Calculated properties

Ruddlesden-Popper Ba4Zr3O10 ((001) film at +2% biaxial strain, space group Cmce) was studied in r2SCAN+rVV10 (remark: not checked against measurements), where its effective coordination number of Zr equals 6, its largest displacement of Zr from its ideal site equals 0.06 Å and its largest displacement of O from its ideal site equals 0.10 Å.